PBEsol predicts that diffusion of the pair of substitutional S and a vacancy on Al sites along the (211) twin boundary in θ-CuAl2 (remark: not checked against measurements) has a segregation energy referenced to the identical defect in bulk CuAl2 (negative values favor segregation) of -0.57 eV.